Compound; Symmetry; System; Method; Result
NbMn2Co4Sb4; P4/mmm; -; r2SCAN; K0 64 GPa
TiHfTe; P4/nmm, No. 129; (001) surface plane; optB86b-vdW; surface energy σ 0.26 J m⁻²
MnV4O20As3; P-4, No. 81; -; r2SCAN+rVV10; E_f -1.91 eV per atom
Pt3Ir5Mo; R-3m, No. 166; -; PBEsol; K0 341 GPa
L12 SnPt3; Pm-3m, No. 221; (111) surface plane; r2SCAN; work function 5.20 eV
Ta5AuBiAg5Cs12Te22Se2; C2, No. 5; -; r2SCAN+rVV10; "ρ_calc 5.57 g/cc; signed distance to the hull of all other phases (positive above) 35 meV per atom; cohesive energy (E_coh) 3.55 eV per atom"
Co3As2O6; Pbam, No. 55; -; r2SCAN+U; "ρ_calc 4.00 g/cc; signed distance to the hull of all other phases (positive above) -22 meV per atom"
CaY7Si3O20As; P1, No. 1; -; r2SCAN; net magnetization 0.00 μB per atom
GaBa3N3; P6_3/m, No. 176; -; r2SCAN; "ρ_calc 5.42 g/cc; signed distance to the hull of all other phases (positive above) -11 meV per atom; cohesive energy (E_coh) 4.02 eV per atom"
Co13Mn6; R-3, No. 148; -; r2SCAN; "largest site-resolved magnetic moment 3.33 μ_B; saturation magnetization 2.33 T; magnitude of the spin polarisation P at the Fermi energy 1 %; energy advantage of parallel spin alignment over the best alternative arrangement 66 meV per magnetic atom"
CuNi8; Immm, No. 71; elements: metals; r2SCAN; lowest energy change on exchanging the positions of two dissimilar atoms -0.03 eV
K3Ba70B24O72P23; P-3m1, No. 164; no spin; r2SCAN; E_f -2.46 eV per atom
WFeN2; P6_3/mmc, No. 194; (0001) surface plane; r2SCAN; surface energy σ 1.62 J m⁻²
Zr4Ti3Ge2C6; P63/mmc; (0001) surface; r2SCAN; surface energy σ 1.28 J m⁻²
Al3ScC3; R3m, No. 160; -; r2SCAN; "ρ_calc 3.30 g/cc; cohesive energy (E_coh) 5.84 eV per atom"
Rb5CuSb2; R-3m; (10-11) surface; r2SCAN+rVV10; "semi-local DFT ionization potential (IP) 1.85 eV; semilocal electron affinity χ = E_vac − EC 0.69 eV"